DFT results

| Compound | Space group | Case | Theory | Remark | Work function [eV] |
|---|---|---|---|---|---|
| TiRuFeGe | F-43m | (110) surface, 6.2 Å film | r2SCAN meta-GGA | doubtful | 4.47 |
| BaPdIn(10-10) | P-62m, #189 | 6.7 Å film | r2SCAN meta-GGA | - | 2.17 |
| L12 Ni3Ge(311) | - | 4.3 Å film | r2SCAN meta-GGA | - | 4.77 |
| Ti3Nb3GeSi2(10-10) | P-62m, #189 | 17.7 Å film | r2SCAN meta-GGA | - | 4.18 |
| ScIrBi(110) | F-43m, #216 | 9.0 Å film | GGA-PBEsol | - | 3.97 |
| Pt3Se4Te2 | - | neutral Se vacancy (site 1 of 4) in a sheet, 27-atom cell | vdW-DF2 | doubtful | 5.03 |
| NbAu2(001) | I4/mmm, #139 | 18.1 Å film | HISS | - | 4.32 |
| ScSbTe(010) | Pnma, #62 | 6.1 Å film | optB88-vdW | - | 4.56 |
| Pb3Sn2SSe4 | I4/mmm | (100) surface, 6.4 Å film | HSE06 hybrid DFT | doubtful | 4.05 |
| HfAuAl | P-6m2 | (11-20) surface, 11.0 Å film | GGA-PBEsol | - | 4.57 |
| TaNiAl2(110) | P4/mmm, #123 | 10.0 Å film | HSE03+SOC | - | 4.41 |
| CuSe2 (copper diselenide) | P6_3/mmc, #194 | (10-10) surface, 9.8 Å film | SCAN+rVV10 | - | 5.28 |
| IrPtGe2(010) | P2_1/m, #11 | 3.7 Å film | WC | - | 4.60 |
| Sc3NiAl5(10-10) | P-62m, #189 | 17.3 Å film | DFT-LDA | - | 3.88 |
| Ba2AuCu(010) | Amm2, #38 | 9.1 Å film | GGA-PBEsol | - | 2.74 |
| TiIr2 | Cmmm | (010) surface, 17.7 Å film | SCAN+rVV10 | - | 5.31 |
| Nb2CN | P63/mmc | (11-20) surface, 7.8 Å film | HSE06 hybrid DFT | - | 3.55 |
| Ti2Pt3 | Cmcm | (010) surface, 4.7 Å film | GGA-PBEsol | - | 4.64 |
| Sc5Pd4Al(110) | P4/mmm, #123 | 7.0 Å film | r2SCAN meta-GGA | - | 3.72 |
| Tc2P3(100) | C2/m, #12 | 10.2 Å film | r2SCAN meta-GGA | - | 5.20 |
| YRh2PdGa4(11-20) | R-3m, #166 | 4.2 Å film | HSE06 hybrid DFT | - | 4.18 |
| Ti3GaN(101) | P4/mbm, #127 | 13.5 Å film | r2SCAN meta-GGA | - | 3.33 |
| NiCuTe | - | (001) film, about 12 Å thick (on the ordered crystal's own axes), with Ag for the outermost Cu | DFT-LDA | - | 4.30 |
| WMo2Ge6(010) | Immm, #71 | 16.4 Å film | HSEsol | - | 4.52 |